compound, space group, case, functional, remark, result
rhombohedral AlLaO3, No. 167, Ru on the Al site (Ru(Al)), DD-RSH-CAM, -, zero phonon line (hole capture at charge 0) 3.20 eV; relaxation energy (hole capture at charge 0) 0.99 eV; mean phonon energy (hole capture at charge 0) 81 meV; lower bound on the Huang Rhys factor (hole capture at charge 0) 12.2; classical barrier to nonradiative capture (hole capture at charge 0) 1.23 eV; emission peak if radiative (hole capture at charge 0) 2.21 eV
gas-phase dissociation TaCl5(py) → TaCl4(py) + Cl, -, py: pyridine, B2GP-PLYP-D3(BJ)//ωB97X-D3(BJ), not checked against measurements, bond dissociation energy at 0 K 3.85 eV
amorphous InGaZnO_x (In/Ga/Zn molar ratio 1/1/4), -, "18 O atoms (those within 4 Å of the defect) at an O vacancy holding one H (charge -1; as H on metal; the missing O was bonded to 1 Ga and 2 Zn; nearest metals Zn at 1.6 Å, Zn at 1.7 Å, Zn at 2.1 Å, Zn at 2.2 Å and Zn at 3.3 Å)", DFT (r2SCAN), "not checked against measurements; a learned potential made the glass; it may ionize in a larger cell; metals trap two of the electrons, and in HSE06 such forms are almost never as stable as charge +1; includes a lasting rearrangement of the glass; without the cell's charged background, about 0.2 eV higher per unit of positive charge", mean initial-state O 1s binding-energy shift (relative to the same atoms without the defect) -0.04 eV
Si3H8* → SiH3SiH2SiH2* + H* on Ru/Si-terminated RuSi(110) with the CsCl structure, -, -, optB88-vdW//rev-vdW-DF2, the same calculation in rev-vdW-DF2 missed its lab check; an adsorbate has partly split; the surface itself rearranges; it probably has a faster way to split, activation barrier from the adsorbed reactant 0.65 eV
"H2O* on O-precovered Ru(10-15), 13.3 O nm⁻²", -, 1.35 nm² cell, rev-vdW-DF2, "the layer rearranges into a higher form than its reference, and a lower one may exist; the search may have missed a lower arrangement of the layer", shortest bond from adsorbate O to surface Ru 2.21 Å; longest O-H bond length within the adsorbate 0.99 Å
(121) TB in monoclinic HfO2, -, -, DFT (r2SCAN), "from thin grains and few k-points, so it can be tenths of an eV off", highest occupied level relative to the bulk valence band maximum 0.07 eV; lowest empty level relative to the bulk conduction band minimum 0.00 eV
the reactant complex of the gas-phase reaction MoO2Br2 + HOSiH2OSiH2OH → MoO(OSiH2OSiH2OH)(OH)Br2, -, singlet; path: proton relay through the neighboring OH; second reactant: a molecular model of a pair of neighbouring silanols; surface modeled: silica, ωB97X-D3(BJ), -, H-O Mayer bond order (longer bond that the reaction forms) 0.00
Ni–NH2 bond cleavage in gas-phase Ni(NH2), -, -, PBE0-D3(BJ)//ωB97X-D3(BJ), not checked against measurements; the double hybrid and the other functionals disagree, bond dissociation energy at 0 K 2.64 eV
gaseous Rh(C5Me5)(CO)2, -, name: dicarbonyl(pentamethylcyclopentadienyl)rhodium, ωB97X-D3(BJ), -, zero-point energy 6.558 eV
gas-phase ion-pair formation e⁻ + Hf(OMe)4(AsH3) → Hf(OMe)3(AsH3)⁺ + OCH3⁻ + e⁻, -, -, PBE0-D3(BJ)//ωB97X-D3(BJ), not checked against measurements, thermochemical threshold energy at 0 K 8.01 eV
yttrium–indium neutral-atom pair in isolation, -, "lowest electronic state found, spin-unrestricted", scalar-relativistic CCSD(T), unlike r2SCAN's, net number of unpaired spins (0.4 Å apart) 0.00; net number of unpaired spins (0.45 Å apart) 4; net number of unpaired spins (0.8 Å apart) 0.00; net number of unpaired spins (0.9 Å apart) 0.00; net number of unpaired spins (1.3 Å apart) 0.00; net number of unpaired spins (1.4 Å apart) 0.00
wurtzite AlN doped with 16.7% Sc on the cation sites, -, "(0001) film at +3% biaxial strain, one quasi-random Al40Sc8N48 cell, single domain", DFT (PBEsol), not checked against measurements, "piezoelectric constant e33 3.09 C/m²; piezoelectric constant e31 -0.63 C/m²; piezoelectric constant e15 -0.11 C/m²; piezoelectric constant e31,f of a clamped film -2.72 C/m²"
"silicon-doped ZrO2, monoclinic P21/c polymorph, 6.25% cation-site doping", -, "clamped to the polar phase's (111) plane at +3% biaxial strain, in its own lowest orientation, one quasi-random Zr30Si2O64 cell", DFT (r2SCAN), not checked against measurements, shortest edge of the pseudocubic cell 5.018 Å; middle edge of the pseudocubic cell 5.227 Å; longest edge of the pseudocubic cell 5.305 Å
Cu, No. 225, "cleavage fracture on a (111) plane decorated with Ni_Cu substitutional defects, 4.52 Ni per nm² or 1 per 4 primitive cells of the plane, neutral cell, cut between atomic planes 2.06 Å apart", DFT (r2SCAN), not checked against measurements, change in the rigid work of separation per Ni atom (from the pure crystal's) 0.27 eV; peak traction (in rigid separation) 23.9 GPa; relative change in the peak traction (from the pure crystal's) 7.5 %
the gas-phase oxidative addition Pt(CH3)2 + SiH2Cl2 → PtH(SiHCl2)(CH3)2, -, -, PW6B95-D3(BJ)//ωB97X-D3(BJ), "the same calculation in ωB97M-V missed its lab check on transition metals' reaction enthalpies; a species has a lower, rearranged form; the bond is only partly broken in the product", reaction enthalpy at 298 K -101.4 kJ/mol
unsupported (100) nanosheet comprising 2 cationic layers of orthorhombic Pca21-Hf0.5Zr0.5O2, -, "polar axis c, Hf and Zr in alternate planes, in-plane lattice relaxed, with areas as cut, bare, faces named by its polarization as cut", r2SCAN+rVV10, "not checked against measurements; the film left that phase as it relaxed, and what it became depends on the search", spacing between cation layers 1 and 2 (counted from the polarization's positive face) 2.401 Å
AlNi, No. 221, "free-standing (110) slab, 1.82 nm thick,, 9 atomic layers, with 8.6 O atoms/nm² adsorbed in an ordered layer on the top face, 300 K, current along [001], by projection on atomic spheres", DFT (r2SCAN), -, "share of the ballistic conductance (layer 6 from the top, Al/Ni) 11.1 %; share of the ballistic conductance (layer 7 from the top, Al/Ni) 12.1 %; share of the ballistic conductance (layer 8 from the top, Al/Ni) 11.8 %; share of the ballistic conductance (layer 9 from the top, Al/Ni) 13.8 %"
antiparallel bilayer of CdI2-type CaCl2 on InSe with its upper layer shifted 1/6 of the cell's long diagonal from AbbA AcB stacking, -, "sites lettered from the bottom, anions in capitals, strained to a common lattice, AbbA BaC is at 1/3", r2SCAN+rVV10, not checked against measurements, energy relative to AbbA BaC stacking 48.40 meV per unit cell; interlayer spacing between the facing atomic planes 3.526 Å; electrostatic potential step (vacuum above minus below) 54.7 mV
"O adatom on H-terminated Ge(100)(2×1), both atoms of each dimer bearing one H", -, coverage 0.78 per nm², r2SCAN+rVV10, "at best metastable, as a reacted form is lower in r2SCAN+rVV10; a bond of the surface opens", shortest bond from adsorbate O to surface Ge 1.79 Å
fragmentation of a C6 chain adsorbed on Mo(110) into surface-bound CCCCC and an adsorbed carbon monomer, -, chain-C6: a chain of bare carbon atoms, r2SCAN+rVV10//rev-vdW-DF2, not checked against measurements, reaction energy (each species adsorbed separately) -0.07 eV
Si, No. 227, "struck Si lattice atom, bonded to 4 Si, 144-atom cell at 0 K, kicked along [1 0.47 0.85], 16° from pointing at a bonded neighbour, on a line that passes 0.7 Å from the Si atom 2.3 Å ahead, one trajectory after a recoil of 14.3 eV", r2SCAN molecular dynamics, -, potential energy over the perfect crystal's (at 37.02 fs) 7.31 eV; potential energy over the perfect crystal's (at 54.63 fs) 10.52 eV; potential energy over the perfect crystal's (at 86.34 fs) 12.18 eV
F at the asymmetric 52.2° grain boundary (3 -4 0)/(2 -11 10) (Σ75) in fcc Rh, -, "lowest arrangement found, 3.69 solute atoms per nm²", PBEsol + Landauer transport, the same calculation in r2SCAN missed its lab check on pure metals' clean boundaries; the solute changed the boundary's structure, specific resistance added to the clean boundary's 0.12 fΩ m²; specific resistance 0.544 fΩ m²; mean electron reflection probability (incident from the (3 -4 0) grain) 56.0 %; mean electron reflection probability (incident from the (2 -11 10) grain) 55.5 %; Landauer conductance per area 1.025 ×10¹⁵ S/m²
wurtzite GaN with Hf on 12.5% of the cation sites and compensating vacancies on 4.17% of the cation sites, -, "stress-free, one quasi-random Ga40Hf6N48 cell, lowest unconstrained path found for polarization reversal in 48 formula units", DFT (PBEsol), not checked against measurements, switching barrier 82.3 meV per formula unit
gas-phase reaction AlCl2(O2CH) → AlHCl2 + CO2, -, -, CCSD(T)//PBE0-D3(BJ), not checked against measurements, reaction enthalpy at 298 K 176.6 kJ/mol